Simulation summary

orthorhombic ordered PbS0.75Se0.25 (space group Amm2); DFT (LDA) (remark: doubtful: it includes the strain energy of another functional's geometry); formation energy: -0.54 eV per atom
orthorhombic Bi3Sb2Se (space group Immm); PET-OMAD-S (machine-learned potential); isotropic shear modulus μ (Hill approximation): 18.65 GPa; modulus of elasticity (Hill average): 50.41 GPa; Poisson's ratio ν_H in the Hill approximation: 0.351; polycrystalline longitudinal sound velocity: 3.047 km s⁻¹; shear sound speed (polycrystalline): 1.458 km s⁻¹; θ_D^el: 157.2 K